Simulation summary

anatase TiO2 [I41/amd], As on O's site, in the growth that favours it most, with chemical potentials relative to the elements of 0 eV for As and -3.94 eV for O by r²SCAN with HSE06 band edges (remark: not checked against measurements) => E_f(q = +5, EF = E_VBM) -12.84 eV, E_f(q = +3, EF = E_VBM) -5.95 eV, E_f(q = +2, EF = E_VBM) -2.46 eV, E_f(q = +1, EF = E_VBM) 0.33 eV, E_f(q = -1, EF = E_VBM) 6.85 eV
alpha-quartz silicon dioxide, Ga-N pair (Ga_Si–N_O), charge -1, spin 1/2, about C1 symmetry, nucleus: N with 1 Si at 1.69 Å and 1 Ga at 1.87 Å, part of the defect and with the most spin by r²SCAN on HSE06 geometries => e²Qq/h (¹⁴N) 5.61 MHz, integrated spin magnetization in the atom's Voronoi volume 0.899 electrons
wurtzite Al0.75Sc0.25N with Be on 8.33% of the cation sites and O on 8.33% of the anion sites, fully relaxed, single Al32Sc12Be4N44O4 SQS by r²SCAN+rVV10 (remark: this method missed its lab check) => kt^2 18.3 %
bare Mo(110), reaction Mo(NMe2)4 → Mo(NMe2)3* + NMe2* (Mo(NMe2)4 = tetrakis(dimethylamido)molybdenum) at a full inhibitor layer of acetic acid (bound by AcOH → C2H3O* + O* + ½ H2; 3.9 per nm²), 1.54 nm² cell, gas at 10 Pa by transition-state theory on rev-vdW-DF2//r²SCAN+rVV10 (remark: not checked against measurements; from a constrained structure, not a true saddle; the adsorbed precursor is ionized, so this holds only at about one per cell; the inhibitors move aside, over an unknown barrier; the product can fall back, so it assumes a further step that takes 1 s; the top may be a constrained point on the way into the layer; with estimated vibrations) => log10 of the net rate per site in s⁻¹ at 150 °C, ignoring competing reactions -15.7, log10 of the net rate per site in s⁻¹ at 250 °C, ignoring competing reactions -16.1, log10 of the net rate per site in s⁻¹ at 350 °C, ignoring competing reactions -16.2
isolated neutral Sn–W atom pair, energies in the center-of-mass system, classical scattering by the repulsive branch of the lowest state identified by scalar-relativistic LDA (remark: not checked against measurements) => momentum-transfer cross section at 100 eV 5.49 Å², momentum-transfer cross section at 300 eV 3.57 Å², momentum-transfer cross section at 1000 eV 2.06 Å², momentum-transfer cross section at 3000 eV 1.16 Å²
scandium trialuminide (Al3Sc) [No. 221], free-standing 1.31 nm diameter [111] nanowire, 56 atoms per unit cell, composition Al42Sc14 by RPBE on rescaled r²SCAN geometries (remark: this method missed its lab check on elements' work functions) => work function 3.72 eV
reaction RuO4* → RuO3* + O* on Al-terminated RuAl(100) precovered with 16.7 O per nm², periodic surface cell of 1.07 square nanometres by RPBE//rev-vdW-DF2 (remark: the layer has a lower arrangement that the search missed; the surface itself rearranges; the layer rearranges into a lower form than its reference; a reactant or product has no intact minimum; it binds differently on the clean surface) => ΔΔE_TS (covered − clean, each vs. gas phase) 3.52 eV
surface-bound SiCl2 on silicon-terminated NiSi2(111) by rev-vdW-DF2 (remark: this method missed its lab check on binding energies) => harmonic-oscillator adsorption free energy at 10 Pa, 200 °C -0.45 eV, harmonic-oscillator adsorption free energy at 10 Pa, 300 °C -0.20 eV, harmonic-oscillator adsorption free energy at 10 Pa, 400 °C 0.05 eV
gaseous Zn(iPr)2, name: diisopropylzinc by r²SCAN-D4//ωB97X-D3(BJ) (remark: not checked against measurements; the ion is at best metastable) => adiabatic electron affinity (AEA) -0.24 eV, vertical detachment energy (VDE) of the anion 0.41 eV
Ti(HI)N adsorbed on N/Ti-terminated TiN(100) by RPBE//rev-vdW-DF2 (remark: the same calculation in rev-vdW-DF2 missed its lab check) => E_form using solid Ti and HI, NH3 and H2 gases as references 1.05 eV
β-silicon carbide, Si on the C site (Si_C), energetically preferred configuration in each charge state by DFT-r2SCAN (remark: not checked against measurements) => triply degenerate eigenvalue of the elastic dipole tensor (q = 0, > 0 for dilatation of the crystal) 22.3 eV
Zr_Hf at the 180° domain wall on (100) in polar orthorhombic Hf0.5Zr0.5O2 (space group Pca2_1), cation-ordered (planes alternating along c), tetragonal pattern and polar-layer alignment preserved, q = 0 defect at (0, 0, 0) referred to the nonpolar parent cell, 51 Å² of boundary per defect by r²SCAN on r²SCAN+rVV10 geometries (remark: not checked against measurements) => energy difference between the two domains (absolute value) 0.002 eV
C2H6 on Rh(111) by optB88-vdW//rev-vdW-DF2 (remark: the same calculation in rev-vdW-DF2 missed its lab check on binding energies) => harmonic-oscillator adsorption free energy at 10 Pa, 200 °C 0.60 eV, harmonic-oscillator adsorption free energy at 10 Pa, 300 °C 0.80 eV, harmonic-oscillator adsorption free energy at 10 Pa, 400 °C 0.98 eV
the gas-phase reaction Ru(EtCp)(dmpd) + SiH(NH2)3 → RuH(dmpd) + Si(NH2)3(cyclo[C(CH2CH3)CHCHCHCH]), second reactant: a molecular model of a hydride on nitride; surface modeled: silicon nitride; dmpd: 2,4-dimethylpentadienyl by transition-state theory with Eckart tunneling on PBE0-D3(BJ)//ωB97X-D3(BJ) (remark: not checked against measurements; in ωB97M-V at 300 °C it's limited by the products' separation, so only an upper bound; another of the model's groups binds in the highest saddle, which may lie too low) => log10(k∞/cm³ molecule⁻¹ s⁻¹) at 100 °C -48.5, log10(k∞/cm³ molecule⁻¹ s⁻¹) at 200 °C -39.9, log10(k∞/cm³ molecule⁻¹ s⁻¹) at 300 °C -34.3, log10(k∞/cm³ molecule⁻¹ s⁻¹) at 400 °C -30.6
SiH4 on W(110) by rev-vdW-DF2 (remark: this method missed its lab check) => ΔE_ads (negative for stable adsorption) -2.69 eV
bare AlN(0001) with a (2×2) Al adatom reconstruction, reaction H2O(g) → OH* + H* (dissociative adsorption; OH goes to the Al rest atom and H to the Al adatom) at an adatom and the nearest rest atom (bare Al and bare Al), computational cell spanning 1.00 nm^2 by r²SCAN+rVV10 => length of the newly formed O–Al bond in the product 1.72 Å, length of the newly formed H–Al bond in the product 1.76 Å